Simulation summary

According to HSE06, the (010) facet of BiGaO<sub>3</sub> [Pmc2<sub>1</sub>] (5.9 Å slab) has a surface energy of 0.99 J/m².

At the HSE06 level, the (100) facet of Ta<sub>3</sub>Ge<sub>2</sub> [P4/mbm] (13.6 Å slab) shows a workfunction of 4.37 eV.

At the LDA level, a Cl substitutional on Te in Hf<sub>6</sub>FeTe<sub>2</sub> [P31m] (1/6 substitution) shows a DOS near E<sub>F</sub> (about ±0.4 eV) of 0.755 states/eV per atom.

According to r2SCAN, an Al substitutional on Zn (6-fold site) in Y<sub>2</sub>AuZn<sub>5</sub> [P2<sub>1</sub>/m] (1/20 substitution) has a DOS near E<sub>F</sub> (about ±0.4 eV) of 0.499 states/eV per atom.

According to HSE06, neutral Nb on the Hf site (site 2 of 3) in Hf<sub>3</sub>Ta<sub>2</sub>NbN<sub>6</sub> [P3m1] (48-atom cell, chemical potentials of the pure elements) (remark: doubtful: it includes the strain energy of another functional's geometry) has a formation energy of 0.93 eV.

At the LDA level, a neutral Hg vacancy (site 1 of 3) in MgHg3ZnTe5 [Cm] (30-atom cell, from the pure elements) (remark: doubtful: it includes the strain energy of another functional's geometry) shows a formation energy of 2.07 eV.

According to PET-OMat-S (machine-learned potential), In<sub>2</sub>NSb [Pmc2<sub>1</sub>] has an average volume per atom of 24.5 A^3/atom.

At the HISS level, PdAuIn<sub>4</sub> [P4/mmm] shows a DOS near E<sub>F</sub> (about ±0.2 eV) of 0.284 states/eV per atom.

At the HSE06 level, the (010) facet of diyttrium trisulfide [Pnma] (7.7 Å slab) shows a calculated VBM–CBM gap of 2.98 eV. In the lab, bulk Y2S3 (monoclinic, P21/m) shows a band gap of 2.58 eV.

At the r2SCAN level, neutral Pd on the Fe site in Fe<sub>4</sub>RhPd<sub>4</sub> [I4/mmm] (27-atom supercell) shows a DOS near E<sub>F</sub> (about ±0.4 eV) of 0.652 states/eV per atom, a spin polarization around the Fermi energy of -54.17 %, a net μ<sub>spin</sub> per cell of 42.46 μ_B and a largest single-site spin moment (m<sub>max</sub>) of 3.360 μ_B.

At the PBEsol+D3 level, an Ag substitutional on Si (site 1 of 2) in silicon(IV) selenide [P2<sub>1</sub>/c] (6.25% Ag substitution) shows a net μ<sub>spin</sub> per cell of 0.968 μ_B and a largest single-site spin moment (m<sub>max</sub>) of 0.245 μ_B.

According to PBEsol, a S substitutional on N (4-fold site) in Ba<sub>5</sub>TaN<sub>4</sub>F<sub>2</sub> [Cm] (1/12 substitution) (remark: doubtful: it relaxed to a cell whose proportions differ from the given one's by over 8%) has a substitutional energy of -0.42 eV.

According to r2SCAN+SOC, the (10-10) surface of LuAgSn [P63mc] (8.0 Å film) has a DOS near E<sub>F</sub> (about ±0.2 eV) of 0.513 states/eV per atom.

According to optB88-vdW, the (100) facet of Zr<sub>2</sub>InAl [I4/mmm] (6.5 Å slab) has a DOS near E<sub>F</sub> (about ±0.2 eV) of 1.037 states/eV per atom.

According to PBEsol, a Ni substitutional on Cu in NiAs-type SnCu (1/16 substitution) has a substitutional energy of -0.57 eV.

At the PET-MAD-S 1.6 (machine-learned potential) level, Y substituting for Au in Au [Im-3m] (1 in 32) shows a substitutional energy of -2.90 eV.

At the EAM (force field) level, AgCu<sub>3</sub> [R-3m] shows a K<sub>0</sub> of 144 GPa.

At the r2SCAN level, N substituting for O (site 1 of 3) in WPO5 [C2/c] (1 in 20) shows a substitutional energy of 2.38 eV.

According to PBEsol, LiSrP [P6<sub>3</sub>/mmc] has an average volume per atom of 21.5 A^3/atom.

At the HSE06 level, the (100) surface of KLiS [P4/nmm] (4.3 Å film) shows a calculated VBM–CBM gap of 2.68 eV.

According to PBEsol, Cu<sub>10</sub>Hg<sub>4</sub>AlGa [Cmmm] has an average volume per atom of 14.0 A^3/atom.

At the r2SCAN level, the (110) facet of Mn<sub>3</sub>Co [P4/mmm] (7.9 Å slab) shows a calculated VBM–CBM gap of 0.00 eV.

According to PET-OMAD-S (machine-learned potential), Hg substituting for Al (next to 6 Al, 2 Cu, 2 Ti and 2 W) in Ti2WCuAl8 [Amm2] (1 in 24) has a substitutional energy of 0.71 eV.

At the PBEsol level, a Sb substitutional on Pb (site 3 of 4) in Pb<sub>4</sub>SnSe<sub>2</sub>Te<sub>3</sub> [Fmm2] (1/12 substitution) (remark: doubtful) shows a substitutional energy of 1.28 eV.

According to r2SCAN, Ta2CoAl3 [P63/mmc] has a formation enthalpy of -0.43 eV per atom.

At the HSE06 level, the (100) facet of HfTiTa<sub>2</sub>Ge<sub>2</sub> [I4mm] (7.6 Å slab) shows a workfunction of 4.22 eV.

According to r2SCAN+D3(BJ)-ATM, the (010) facet of CdZn<sub>4</sub>S<sub>2</sub>Te<sub>3</sub> [Cm] (8.3 Å slab) has a VBM depth below vacuum of 5.78 eV.

At the r2SCAN level, the neutral Ga vacancy (site 2 of 5) in InGa<sub>5</sub>As<sub>5</sub>Sb [Pm] (24-atom supercell) shows a mean outward displacement of first-shell atoms from the defect site of -0.125 Å and a maximum displacement of a host atom from its unrelaxed position of 0.181 Å.

At the PBEsol level, Zr3TaN [Pm-3m] shows an average volume per atom of 17.6 A^3/atom.

According to PBEsol, an As substitutional on P in Ba<sub>4</sub>GeP [P4/mmm] (1/4 substitution) has a substitutional energy of -0.15 eV.

At the r2SCAN level, the (11-20) surface of HfZrAsP [P-6m2] (9.2 Å film) shows a ⟨d<sub>NN</sub>⟩ of 2.541 Å, a geometric slab thickness excluding atomic radii of 7.753 Å and a shortest interatomic distance d<sub>min</sub> of 2.444 Å.

At the HISS level, Rb<sub>2</sub>LiCrI<sub>6</sub> [P-3m1] shows a calculated VBM–CBM gap of 2.22 eV.